Computed values

| crystal | symmetry | case | measured | method | remark | result |
|---|---|---|---|---|---|---|
| intermetallic VRh2Sn (100) | No. 139 | 6.0 Å thick layer | - | PBEsol | - | surface energy 2.12 J m⁻² |
| orthorhombic zinc germanium dinitride (100) | - | 8.3 Å thick layer | - | PBE | - | surface energy 1.50 J m⁻² |
| Pt2Se3Te | No. 156 | free-standing 2D crystal, 2-layer slab | - | PBE | doubtful | work function Φ 5.07 eV |
| Nb | Im-3m | neutral Nb vacancy, 32-atom cell, from the pure elements | Nb (bcc, Im-3m): vacancy formation energy = 2.7 eV | GFN1-xTB (tight binding) | - | formation enthalpy 0.59 eV |
| sodium indium telluride NaInTe2 | No. 140 | (101) facet, 10.8 Å thick layer | - | PBE | - | conduction band minimum below the vacuum level 3.98 eV |
| delafossite copper indium oxide | No. 166 | F_O, 1/14 substitution | - | SevenNet-0+D3(BJ) (machine-learned potential) | - | substitutional energy -0.36 eV |
| potassium sodium hydride KNaH2 | - | thin (110)-oriented layer, approximately 10 Å thick, {100} in cubic notation, with silver replacing the outermost potassium | - | LDA | - | conduction band minimum below the vacuum level 3.36 eV |
| Cs2In2Br3F3 | No. 160 | - | - | PBEsol0 | - | calculated energy gap 3.92 eV |
| Na5Ag3Se4 | P-43m | - | - | PET-MAD-S 1.6 (machine-learned potential) | - | mean atomic volume 23.7 Å³/atom |
| intermetallic Cu3Al (010) | No. 11 | 5.4 Å thick layer | - | PBE+D3 | - | calculated energy gap 0.00 eV |
| EuSrO2 | P4/mmm | - | - | PBE | doubtful | electronic DOS in a window of about ±0.2 eV centered on the Fermi energy 0.414 states/eV per atom; spin polarisation in the vicinity of the Fermi level 87.82 % |
| In2NAs (11-20) | No. 156 | 7.7 Å thick layer | - | MACE-MPA-0 (machine-learned potential) | - | surface energy 0.25 J m⁻² |
| Ge2SbGaTe5 | No. 156 | - | - | rev-vdW-DF2 | doubtful: it includes the strain energy of another functional's geometry | enthalpy of formation -0.14 eV atom⁻¹ |
| AgCuAl3 | P3m1 | (11-20) surface, 6.3 Å film | - | r2SCAN | - | calculated energy gap 0.00 eV |
| Ga5AlP3As3 | No. 6 | Te_As (site 2 of 3), 1/6 substitution | - | r2SCAN | doubtful | substitutional energy 1.44 eV |
| MgZn4CdO6 | C2 | - | - | SevenNet-0+D3(BJ) (machine-learned potential) | - | mean atomic volume 12.8 Å³/atom |